Computed values

LDA on r2SCAN+rVV10 geometries gives an isolated slab of 6 cation layers cleaved from bulk rutile TiO2 (P42/mnm) along the (110) plane (2×1, bare, 1 Ce for Ti per cell (38 Å²), dopants in the cation layer just beneath the outermost one) (remark: the same calculation in r2SCAN+rVV10 missed its lab check) an E_seg(Ce) vs. slab center, negative means segregation is favored of -0.070 eV per Ce. rev-vdW-DF2 gives an ordered monolayer of the carboxylic acid C12H25NO2 (R-COOH → RCOO* + ½ H2, R = 11-aminoundecyl) on uncoated NiAl(110) substrate (grafting density 3.46 molecules/nm², 2 per simulation cell) (remark: this kind of calculation missed its lab check; such tilts were far too large) a tail tilt ⟨θ⟩ from the surface normal of 50.5 degrees.